AgTeF6 (space group No. 225), neutral v_F, 32-atom cell, chemical potentials of the pure elements by r2SCAN-L (remark: doubtful: it includes the strain energy of another functional's geometry) -> formation energy 1.75 eV
Rb2PdCl3I (space group Amm2) by hybrid DFT (HSE06) -> volume 36.4 Å³/atom